Crystal	Space group	System	Functional	Result
intermetallic PdCuAl2	P4/mmm	-	AM05	density of states within about 0.2 eV of the Fermi level 0.197 states/eV per atom; mean Fermi velocity 11.54 10⁵ m/s
A15 wolfram	-	+1% axial strain along [110] at fixed cross-section	DFT (PBEsol)	density of states within about 0.2 eV of the Fermi level 0.311 states/eV per atom; energy relative to the unstrained cell 2.440 meV/atom; uniaxial stress, positive in tension 4.859 GPa
BaMgAu2Ga2	P-3m1	-	DFT (PBEsol)	density of states within about 0.2 eV of the Fermi level 0.464 states/eV per atom; Drude plasma energy (mean over directions) 4.914 eV; Drude plasma energy (in the basal plane) 5.952 eV; resistivity times mean free path, ρλ (mean over directions) 15.24 10⁻¹⁶ Ω m²; resistivity times mean free path, ρλ (in the basal plane) 10.54 10⁻¹⁶ Ω m²
Hf5ZrO3 (hafnium zirconium oxide)	P31m	-	hybrid DFT (HSE06)	density of states within about 0.2 eV of the Fermi level 0.197 states/eV per atom; shear modulus (Hill average) 115.6 GPa; Young's modulus (Hill average) 287.2 GPa; elastic constant C11 341.6 GPa; elastic constant C12 107.8 GPa; elastic constant C13 111.8 GPa
FeTaCSe2	P3m1	-	r²SCAN+D3(BJ)	density of states within about 0.2 eV of the Fermi level 0.378 states/eV per atom
RuAgCu2	Pmm2	-	DFT (PBEsol)	density of states within about 0.2 eV of the Fermi level 0.571 states/eV per atom; mean Fermi velocity 4.100 10⁵ m/s; shear modulus (Hill average) 53.73 GPa; Young's modulus (Hill average) 146.9 GPa; Drude plasma energy (mean over directions) 5.184 eV; resistivity times mean free path, ρλ (mean over directions) 10.24 10⁻¹⁶ Ω m²
intermetallic TaW2Ti2	I4/mmm	-	LDA (VWN)	density of states within about 0.2 eV of the Fermi level 1.321 states/eV per atom
intermetallic ScNi4Ga	F-43m	-	N12	density of states within about 0.2 eV of the Fermi level 0.695 states/eV per atom